First-principles data

| Formula | Case | Method | Minimum C-Mo distance [Å] | net Bader charge of the C solute atom [e] | Voronoi atomic volume at the carbon solute [Å^3] |
|---|---|---|---|---|---|
| interstitial C at an asymmetric Σ33 GB in bcc Mo, 33.6° (2̄ 1̄3 5)/(3̄ 3̄ 2) | site 56 of 76, sorted from most to least stable with an ML potential, 0.72 solute atoms nm⁻² | r2SCAN | 1.97 | -1.46 | 10.7 |